compound	symmetry	theory	result
Fe₂PdNi₆	C2/m, #12	DFT-HSE06	density of states within about 0.2 eV of the Fermi energy 0.324 states/eV per atom; spin polarisation in the vicinity of the Fermi level -31.77 %; largest atomic spin magnetic moment 3.454 μ_B
W₂IrCo₂Si₄	P3m1, #156	DFT-r2SCAN	cell volume per atom 14.6 Å3/atom
Ru₇Rh₂Ni	P3m1, #156	MACE-MPA-0 (machine-learned potential)	compression modulus 310 GPa
RuCo2CuAl4	I4/mmm	PET-OMat-S (machine-learned potential)	softest optical mode frequency at q = 0 (negative if unstable) 136.7 1/cm